Calculated properties

## Ge4Se3S [P-1], Co interstitial defect, chemically ordered alloy, growth conditions giving the lowest formation energy, Δμ(Co) = -0.9 eV with respect to elemental Co
r2SCAN+rVV10 with HSE06 band edges results
remark: a lower state may be missing; not checked against measurements
formation energy with Fermi level at valence band top (charge +3): 1.24 eV
formation energy with Fermi level at valence band top (charge +2): 1.00 eV
formation energy with Fermi level at valence band top (charge +1): 1.18 eV
formation energy with Fermi level at valence band top (charge 0): 1.92 eV
formation energy with Fermi level at valence band top (charge -1): 2.73 eV
formation energy with Fermi level in mid gap: 1.91 eV

## O vacancy with added H and F near the interface of monoclinic HfO2(001) on amorphous SiO2, within monoclinic HfO2, 0.2 Å away from interface no. 1
HSE06 results
remark: one site in one model; a metastable level; this method missed its lab check
transition level above valence band of monoclinic HfO2 (+1/0): 1.62 eV